First-principles data

Task: estimate the r2SCAN with the coupling to phonons result for Ti6N5 [C2/m].
Answer: electronic heat capacity coefficient calculated with r2SCAN, after any correction for spin-orbit interaction 18.76 mJ/(mol K²)

Task: estimate the r2SCAN with the coupling to phonons result for TiScN2 [C2/m] (spin-orbit: if heavy).
Answer: electronic heat capacity coefficient calculated with r2SCAN, after any correction for spin-orbit interaction 3.63 mJ/(mol K²)

Task: estimate the r2SCAN with the coupling to phonons result for AlRhCa [Pbcm].
Answer: electronic heat capacity coefficient calculated with r2SCAN, after any correction for spin-orbit interaction 6.91 mJ/(mol K²)

Q: What does r2SCAN with the coupling to phonons give for Ag3SiS4 [I-42m]?
A: The electronic heat capacity coefficient calculated with r2SCAN, after any correction for spin-orbit interaction is 36.24 mJ/(mol K²).

Task: estimate the Eliashberg theory (on r2SCAN's linear response, with PBEsol's spin-orbit correction) result for TaTiB4 [P6/mmm].
Answer: electronic heat capacity coefficient calculated with r2SCAN, after any correction for spin-orbit interaction 4.27 mJ/(mol K²), r2SCAN superconducting critical temperature from the anisotropic Eliashberg equations with any spin–orbit coupling (SOC) correction applied 0.1 K, dimensionless e-ph coupling constant 0.33, isotropic Eliashberg T_c (r2SCAN, SOC-corrected where applicable) 0.0 K, product λ⟨ω²⟩ of EPC constant and mean square phonon frequency in r2SCAN, with any SOC correction 990 meV² and logarithmic average phonon frequency ω_log in r2SCAN, including any spin-orbit correction 40.1 meV

Task: estimate the r2SCAN with the coupling to phonons result for Ru2LiSi [Fm-3m].
Answer: electronic heat capacity coefficient calculated with r2SCAN, after any correction for spin-orbit interaction 14.74 mJ/(mol K²)

Q: What does Eliashberg theory (on r2SCAN's linear response, with PBEsol's spin-orbit correction) give for rock-salt yttrium bismuthide [Fm-3m]?
A: The electronic heat capacity coefficient calculated with r2SCAN, after any correction for spin-orbit interaction is 0.72 mJ/(mol K²), the r2SCAN superconducting critical temperature from the anisotropic Eliashberg equations with any spin–orbit coupling (SOC) correction applied is 0.0 K, the dimensionless e-ph coupling constant is 0.11, the isotropic Eliashberg T_c (r2SCAN, SOC-corrected where applicable) is 0.0 K, the product λ⟨ω²⟩ of EPC constant and mean square phonon frequency in r2SCAN, with any SOC correction is 23 meV² and the logarithmic average phonon frequency ω_log in r2SCAN, including any spin-orbit correction is 12.1 meV.

Q: What does r2SCAN with the coupling to phonons give for RhAs [Pnma]?
A: The electronic heat capacity coefficient calculated with r2SCAN, after any correction for spin-orbit interaction is 2.83 mJ/(mol K²).